Ca3N3Rh in P63/m; r²SCAN; bulk modulus B: 90 GPa
HgZnS2 in R3m; r²SCAN; bulk modulus B: 66 GPa
Al2S4Sr in R-3m; r²SCAN+rVV10; bulk modulus B: 40 GPa
Ag5BiO4 in P21/c; r²SCAN; bulk modulus B: 60 GPa